## CaCuSn (No. 44), relaxed using the r2SCAN functional, a the shortest axis and b the longest
PBEsol + Boltzmann transport with a constant mean free path results
remark: the same calculation in r2SCAN missed its lab check; so anisotropic that a polycrystal's value can lie far from the mean
normal Hall coefficient at 295 K (low field along a, negative for n-type conduction): 3.34 ×10⁻¹⁰ m³/C
ordinary Hall coefficient for B ∥ b and ω$_{cτ}$ ≪ 1 at 295 K (R$_H$ < 0 for electrons): 6.72 ×10⁻¹⁰ m³/C
normal Hall coefficient at 295 K in a weak magnetic field parallel to c (negative for n-type conduction): 3.83 ×10⁻¹⁰ m³/C
direction-averaged ordinary low-field Hall coefficient R$_H$ at 295 K (negative for electrons): 4.63 ×10⁻¹⁰ m³/C